Simulation summary

revTPSS run on Cd₂BiSbO₆ (space group R3) (remark: doubtful: it includes the strain energy of another functional's geometry) finished: ΔH_mix relative to CdBiO₃ (R3) and CdSbO₃ (R3) = -133.4 meV atom⁻¹